Calculated properties

compound, space group, functional, result
orthorhombic TlInF4, Cmcm, "r²SCAN, harmonic", "r2SCAN wavenumber of the lowest Γ-point optical phonon (negative when imaginary) 24 1/cm; r2SCAN frequency of the highest-lying Γ phonon before the LO-TO correction 549 1/cm; lowest wavenumber of the cell-doubling phonons calculated with r2SCAN (negative if imaginary) 22 1/cm; softest unstable phonon frequency calculated with the r2SCAN functional (negative, or 0 if there is none) 0 1/cm; maximum phonon frequency (r2SCAN) 577 1/cm; first moment of the normalized r2SCAN phonon density of states 204 1/cm"
hexagonal YPdAs, P-62m, "r²SCAN, harmonic", "r2SCAN wavenumber of the lowest Γ-point optical phonon (negative when imaginary) 63 1/cm; r2SCAN frequency of the highest-lying Γ phonon before the LO-TO correction 218 1/cm; lowest wavenumber of the cell-doubling phonons calculated with r2SCAN (negative if imaginary) 47 1/cm; softest unstable phonon frequency calculated with the r2SCAN functional (negative, or 0 if there is none) 0 1/cm; maximum phonon frequency (r2SCAN) 222 1/cm; first moment of the normalized r2SCAN phonon density of states 134 1/cm"
triclinic NaNbOBr4, P1, "r²SCAN+rVV10, harmonic", "r2SCAN wavenumber of the lowest Γ-point optical phonon (negative when imaginary) 53 1/cm; r2SCAN frequency of the highest-lying Γ phonon before the LO-TO correction 686 1/cm; softest unstable phonon frequency calculated with the r2SCAN functional (negative, or 0 if there is none) 0 1/cm; maximum phonon frequency (r2SCAN) 916 1/cm; first moment of the normalized r2SCAN phonon density of states 173 1/cm; ratio of upper to lower edge energy of the lowest-energy phonon gap with the r2SCAN meta-GGA (taken as 1 if gapless) 1.05"
L10 TiGa, P4/mmm, "r²SCAN, harmonic", "r2SCAN wavenumber of the lowest Γ-point optical phonon (negative when imaginary) 202 1/cm; r2SCAN frequency of the highest-lying Γ phonon before the LO-TO correction 271 1/cm; lowest wavenumber of the cell-doubling phonons calculated with r2SCAN (negative if imaginary) 94 1/cm; softest unstable phonon frequency calculated with the r2SCAN functional (negative, or 0 if there is none) 0 1/cm; maximum phonon frequency (r2SCAN) 331 1/cm; first moment of the normalized r2SCAN phonon density of states 195 1/cm"
tetragonal BeCN2, I-4m2, "r²SCAN+rVV10, harmonic", "r2SCAN wavenumber of the lowest Γ-point optical phonon (negative when imaginary) 365 1/cm; r2SCAN frequency of the highest-lying Γ phonon before the LO-TO correction 2153 1/cm; lowest wavenumber of the cell-doubling phonons calculated with r2SCAN (negative if imaginary) 57 1/cm; softest unstable phonon frequency calculated with the r2SCAN functional (negative, or 0 if there is none) 0 1/cm; maximum phonon frequency (r2SCAN) 2315 1/cm; first moment of the normalized r2SCAN phonon density of states 706 1/cm"
trigonal Cs2Sr2W2O9, P-3m1, "r²SCAN, harmonic", "r2SCAN wavenumber of the lowest Γ-point optical phonon (negative when imaginary) -114 1/cm; r2SCAN frequency of the highest-lying Γ phonon before the LO-TO correction 866 1/cm; lowest wavenumber of the cell-doubling phonons calculated with r2SCAN (negative if imaginary) -107 1/cm; softest unstable phonon frequency calculated with the r2SCAN functional (negative, or 0 if there is none) -114 1/cm; maximum phonon frequency (r2SCAN) 882 1/cm"
rhombohedral Li6AcSb3, R-3m, "r²SCAN+D4, harmonic", "r2SCAN wavenumber of the lowest Γ-point optical phonon (negative when imaginary) 53 1/cm; r2SCAN frequency of the highest-lying Γ phonon before the LO-TO correction 401 1/cm; lowest wavenumber of the cell-doubling phonons calculated with r2SCAN (negative if imaginary) 26 1/cm; softest unstable phonon frequency calculated with the r2SCAN functional (negative, or 0 if there is none) 0 1/cm; maximum phonon frequency (r2SCAN) 401 1/cm; first moment of the normalized r2SCAN phonon density of states 208 1/cm"
tetragonal Cs2KTiF6, I4/mmm, "r²SCAN, harmonic", "r2SCAN wavenumber of the lowest Γ-point optical phonon (negative when imaginary) 56 1/cm; r2SCAN frequency of the highest-lying Γ phonon before the LO-TO correction 524 1/cm; lowest wavenumber of the cell-doubling phonons calculated with r2SCAN (negative if imaginary) 33 1/cm; softest unstable phonon frequency calculated with the r2SCAN functional (negative, or 0 if there is none) 0 1/cm; maximum phonon frequency (r2SCAN) 546 1/cm; first moment of the normalized r2SCAN phonon density of states 193 1/cm"